Simulation summary

1. polar orthorhombic hafnium dioxide (Pca21, No. 29), Al–Sr defect pair (AlHf–SrHf): DFT-HSE06 binding energy (positive if they attract) (Fermi level at mid-gap) 0.10 eV, binding energy (positive if they attract) (Fermi level at the conduction band's bottom) 0.10 eV
2. wurtzite GaN (P63mc), In on Ga's site next to interstitial N: DFT-r2SCAN binding energy (positive if they attract) (In_Ga(0) + N_i(+2) → In_Ga–N_i(+2)) -0.13 eV, binding energy (positive if they attract) (In_Ga(0) + N_i(+1) → In_Ga–N_i(+1)) -0.24 eV, binding energy (positive if they attract) (In_Ga(0) + N_i(0) → In_Ga–N_i(0)) -0.19 eV
3. monoclinic HfZrO4 (hafnium zirconate) (Pc, No. 7), Sr–H defect pair (Sr_Hf–H_i), atomically ordered alloy: DFT-HSE06 binding energy (positive if they attract) (Fermi level at mid-gap) 0.48 eV, binding energy (positive if they attract) (Fermi level at the conduction band's bottom) 0.39 eV, binding energy (positive if they attract) (between neutral defects) 4.25 eV
4. ZnO (zinc(II) oxide), Na–Na defect pair (NaZn–NaZn): PBE0 (remark: a level of Na_Zn may be missing) binding energy (positive if they attract) (Na_Zn(-1) + Na_Zn(-1) → Na_Zn–Na_Zn(-2)) -0.57 eV
5. alpha-quartz silicon dioxide (P3221, No. 154), P–P defect pair (PSi–PSi): DFT-HSE06 (remark: the host may rearrange around P_Si–P_Si(0)) binding energy (positive if they attract) (between neutral defects) 3.07 eV
6. AlN (aluminium nitride), Hf–Si defect pair (HfAl–SiAl): DFT-r2SCAN binding energy (positive if they attract) (Hf_Al(+1) + Si_Al(+1) → Hf_Al–Si_Al(+2)) -0.49 eV, binding energy (positive if they attract) (Hf_Al(0) + Si_Al(+1) → Hf_Al–Si_Al(+1)) 0.09 eV, binding energy (positive if they attract) (Hf_Al(-1) + Si_Al(+1) → Hf_Al–Si_Al(0)) 0.87 eV
7. alpha-aluminium oxide (R-3c, No. 167), Mg–vacancy defect pair (MgAl–VO): DFT-HSE06 binding energy (positive if they attract) (Fermi level at the valence band's top) 0.27 eV, binding energy (positive if they attract) (Fermi level at mid-gap) 0.79 eV, binding energy (positive if they attract) (Fermi level at the conduction band's bottom) -0.25 eV, binding energy (positive if they attract) (between neutral defects) 4.15 eV
8. monoclinic ZrO2 (P21/c), Ta on Zr's site next to interstitial O: PBE0 binding energy (positive if they attract) (Ta_Zr(+1) + O_i(+1) → Ta_Zr–O_i(+2)) -0.17 eV, binding energy (positive if they attract) (Ta_Zr(+1) + O_i(-2) → Ta_Zr–O_i(-1)) 0.44 eV